Q: What does r2SCAN+SOC give for a (100)-oriented surface of Mn3Ba2As2O2 in I4/mmm (3.9 Å thick) (remark: not the ground state; doubtful: it includes the strain energy of another functional's geometry)?
A: The E_surf is 0.73 J m⁻².

Q: What does SCAN give for Au3PdCu2Ca6 in Cmmm?
A: The D(E) averaged from about 0.4 eV below to about 0.4 eV above E_F is 0.553 states/eV per atom.

Task: estimate the optB86b-vdW result for a (110)-oriented surface of AlAgPdHf in F-43m (11.4 Å thick).
Answer: D(E) averaged from about 0.2 eV below to about 0.2 eV above E_F 0.579 states/eV per atom

Task: estimate the WC result for Mo substituting for W in W2C in P-31m (1/18 substitution).
Answer: D(E) averaged from about 0.4 eV below to about 0.4 eV above E_F 0.560 states/eV per atom